Simulation summary

1. SiH3 adsorbed on Ru(10-15) with an O precoverage of 8.9 nm⁻², surface cell area 1.35 nm²: rev-vdW-DF2 (remark: the layer rearranges into a higher form than its reference, and a lower one may exist; the search may have missed a lower arrangement of the layer) minimum adsorbate–surface Si–Ru distance 2.43 angstrom, minimum adsorbate–surface H–Ru distance 1.71 angstrom, longest silicon-hydrogen bond length in the adsorbate 1.74 angstrom